Calculated properties

Within r2SCAN + one-dimensional multiphonon theory with HSE06 coupling, a Ni–Ga defect pair (Ni(i)–Ga(Si)) in diamond cubic Si in Fd-3m, no. 227 (M_tot = 1 μ_B at q = 0, M_tot = 0 μ_B at q = -1) (remark: from an extrapolated curve; other routes probably dominate; such values missed their lab check badly, and real capture can be far faster) is found to have a σ_p(T = 300 K) for direct multiphonon capture of a hole at a defect of charge -1 of 1.7e-17 cm².
Within r²SCAN, a Zn atom (bonded to 4 O; 3.11 Å from the defect) at an O vacancy holding one H (charge +1; as H on metal; the missing O was bonded to 1 Ga and 2 Zn; nearest metals Ga at 1.8 Å, Zn at 2.1 Å, Zn at 2.8 Å, Zn at 3.2 Å and Zn at 3.3 Å) in amorphous In-Ga-Zn oxide (In:Ga:Zn = 1:1:4) (remark: not checked against measurements; a learned potential made the glass; without the cell's charged background, about 0.2 eV higher per unit of positive charge; with the core hole its sign may differ) is found to have a Zn 1s binding energy shift without final-state effects, relative to the Zn average in the defect-free film of 0.30 eV and a change in the atom's initial-state Zn 1s binding energy on introducing the defect of 0.10 eV.
Within DD-PBE0 on r2SCAN geometries, a single Rh interstitial in amorphous SiO2 containing one OH group for every six Si atoms (charge q = +2, E_F − E_VBM = E_g/2, mean of the per-cell minimum-energy sites) (remark: not checked against measurements; the glass is a bond-switching model) is found to have a dissolution energy with respect to a free Rh atom of -0.98 eV.
Within r²SCAN, polar orthorhombic (Pca21) HfO2 with Si on 3.12% of the cation sites and Sn on 3.12% of the cation sites (stress-free, one quasi-random Hf30SiSnO64 cell, uniform polarization reversal through the tetragonal structure) (remark: the same calculation in r2SCAN+rVV10 missed its lab check; the tetragonal structure is distorted; real films switch at far lower fields) is found to have an intrinsic switching field from the maximum slope of the energy path, forward of 11.9 MV/cm and an intrinsic coercive field from the maximum slope of the switching path, backward of 13.1 MV/cm.
Interstitial N next to a vacancy of Al in Al5Mo in R-3c (vacancy on the 12c Al site, in a hole beside the vacant site) was studied in PBEsol + defect scattering theory (remark: not checked against measurements; probably only metastable against splitting into two defects), where its orientationally averaged specific residual resistivity (dilute limit) equals 29.6 μΩ cm per at.%.
The band of the Si-N stretch of NH2 bonded to Si (3 modes per cell) at the reacting site before the step N-H* + Mo(NtBu)2(NMe2)2 → N-Mo(NtBu)2(NMe2)* + HNMe2 on (0001) face of beta-Si3N4 carrying 6.0 NH2 sites and 6.0 NH sites per nm² (A_cell = 1.5 nm²) was studied in GGA-PBEsol (remark: not checked against measurements), where its I_IR per cell (E ⊥ surface) equals 54 km/mol.
Within ωB97X-D3(BJ), the gas-phase adduct of Mo(NH2)2Cl3 with NH3 preceding protonolysis to Mo(NH2)3Cl2 and HCl (in the doublet electronic state) is found to have a ΔS(298 K, 1 bar) relative to separated reactants of -141.1 J/(mol K), a Hirshfeld group charge Q of the atoms originating from the first reactant of -0.22 e and a net unpaired spin population on the atoms from the first reactant of 1.00.
An In atom (with a share of the trapped electrons; neighbours O at 2.14, 2.21 and 2.22 Å; nearest metal In at 2.86 Å; 5.94 Å from the defect) at interstitial H (charge -1; as a hydroxyl; nearest metals Ga at 2.4 Å, Ga at 2.5 Å, Ga at 2.6 Å, Ga at 3.0 Å and In at 3.1 Å) in amorphous indium gallium zinc oxide with an atomic ratio of In:Ga:Zn = 1:4:1 was studied in r²SCAN (remark: such values missed their lab check, which had only other elements; a learned potential made the glass; metals trap two of the electrons, and in HSE06 such forms are almost never as stable as charge +1), where its ¹¹⁵In NMR quadrupolar coupling parameter C_Q equals -271 MHz and its EFG asymmetry parameter η equals 0.43.
Within r²SCAN, the interstitial-substitutional O-S pair (S on the Mo site) in cubic Mo in Im-3m, no. 229 (108-site supercell, pair separation 4.09 Å, 1 common host neighbor, O coordinated by 5 Mo) is found to have a change in relaxation volume upon pair formation of -0.7 Å3, a maximum displacement d_max of the host atoms of 0.84 Å, an O Bader charge of -1.25 e, a nearest O–Mo separation of 2.03 Å, a S Bader charge of -1.09 e and a nearest S–Mo separation of 2.31 Å.
Within HISS, V_O with added H near the a-ZrO2/a-Al2O3 interface (within non-crystalline ZrO2, 5.4 Å from interface no. 1) (remark: one site in one model; a lower structure may be missing; the passivant doesn't stay bonded at the defect; includes a wider rearrangement of the stack; not checked against measurements) is found to have a passivation reaction energy referenced to H2 molecules, with the Fermi level at mid-gap of amorphous ZrO2 (negative = exothermic) of -0.76 eV.
Within rev-vdW-DF2, the splitting of adsorbed AlI3 into adsorbed AlI2 and one iodine adatom on Al-terminated Al3Ta(110) with aluminum predeposited at an areal density of 17.2 atoms/nm² (lateral cell area: 1.4 nm²) (remark: this method missed its lab check on clean surfaces' barriers) is found to have a forward activation barrier from the adsorbed reactant of 0.03 eV, an energy of the activated complex relative to the reactant in the gas phase of -1.55 eV and a ΔE_TS relative to the clean surface (gas-phase reference for both) of 0.78 eV.
An Y–Ge defect pair (YZr–GeZr) in monoclinic ZrO2 in P2_1/c, no. 14 (charge -1, atom: O with 1 Ge at 1.85 Å, 1 Zr at 2.15 Å and 1 Y at 2.29 Å, 1.8 Å from the defect) was studied in HSE06 ΔSCF on r2SCAN geometries (remark: such values missed their lab check), where its oxygen 1s core-electron binding energy minus its value at the same site in the defect-free lattice equals -0.18 eV and its O 1s binding energy minus its site-averaged value in the defect-free lattice equals -0.43 eV.